At the GGA-PBEsol level, Zr5CrN6 in C2/m, No. 12 (remark: not the ground state) shows a mean bond length between the Zr site and its 6 nearest neighbours of 2.262 angstrom.
At the r2SCAN+rVV10 level, VZrS2Se2 in C2/m shows a mean bond length between the Zr site and its 6 nearest neighbours of 2.581 angstrom.
At the HSE level, K2ZrCu2S4 in C2/m, No. 12 shows a mean bond length between the Zr site and its 6 nearest neighbours of 2.602 angstrom.
According to r2SCAN+rVV10, Zr5PbSe8 in C2/m has a mean bond length between the Zr site and its 6 nearest neighbours of 2.755 angstrom.